According to detailed balance with unit sticking on optB88-vdW//rev-vdW-DF2, Al(C2H5)2Cl* on Al-terminated NiAl(100) (remark: the same calculation in rev-vdW-DF2 missed its lab check on binding energies; some starts fell apart, so it may be short-lived) has a log10 k_des (s⁻¹) at 200 °C of -4.5, a log10 k_des (s⁻¹) at 300 °C of -0.7 and a log10 k_des (s⁻¹) at 400 °C of 2.0. According to detailed balance with unit sticking on r2SCAN+rVV10//rev-vdW-DF2, CH2CO adsorbed on the Rh (100) facet (remark: the same calculation in rev-vdW-DF2 missed its lab check on binding energies) has a log10 k_des (s⁻¹) at 200 °C of -9.1, a log10 k_des (s⁻¹) at 300 °C of -4.4 and a log10 k_des (s⁻¹) at 400 °C of -1.1.